Calculated properties

N-decorated O vacancy near the interface of amorphous Al₂O₃ on amorphous InGa₃Zn₂O₈, 4.9 Å into the a-InGa₃Zn₂O₈ from interface 1 by HISS (remark: one site in one model; a lower structure may be missing; includes a wider rearrangement of the stack; not checked against measurements) → ΔE_pass relative to N₂ molecules, EF at mid-gap of a-InGa₃Zn₂O₈ (negative = exothermic) 2.26 eV, passivation energy relative to NH₃ less 3/2 H₂, EF at midgap of amorphous InGa₃Zn₂O₈ (negative if exothermic) 3.49 eV
N-decorated O vacancy near the interface of amorphous SiO₂ on amorphous InGaZnO₄, 1.2 Å into the a-InGaZnO₄ from interface 2 by DFT-r2SCAN (remark: one site in one model; includes a wider rearrangement of the stack; a lower structure may be missing; not checked against measurements) → ΔE_pass relative to N₂ molecules, EF at mid-gap of a-InGaZnO₄ (negative = exothermic) 1.78 eV, passivation energy relative to NH₃ less 3/2 H₂, EF at midgap of amorphous InGaZnO₄ (negative if exothermic) 2.77 eV